{"formula": "V4Se3S5", "sg": "Cm, No. 8", "xc": "LDA", "remark": "doubtful: it includes the strain energy of another functional's geometry", "energy of mixing ΔE_mix (reference states: VSe2 and VS2, both in space group P-3m1) [meV atom⁻¹]": -1.370}